DFT results

## WIr8 (space group I4/mmm)
GGA-PBEsol results
second-order elastic constant C33: 622.7 GPa
second-order elastic constant C44: 284.8 GPa
Poisson's ratio from the Hill-averaged bulk and shear moduli: 0.242
speed of sound (longitudinal, polycrystalline): 5.575 km/s
polycrystalline transverse sound velocity: 3.252 km/s
Debye characteristic temperature from elastic data: 443.6 K